- Ni3Si2 (P21/m), spin-orbit: if heavy: r2SCAN meta-GGA r2SCAN resistivity of a square wire of width 8 nm at 300 K, including any spin-orbit correction 22.2 μΩ·cm